First-principles data

an O vacancy with added 2 H near the interface of amorphous Al2O3 on bixbyite In2O3(001), 1.9 Å into the amorphous Al2O3 from interface 1 | HISS (remark: one site in one model; the passivant doesn't stay bonded at the defect; includes a wider rearrangement of the stack; the same calculation in HSE06 missed its lab check) | E(+4/+2) − EV in bixbyite In₂O₃: 3.48 eV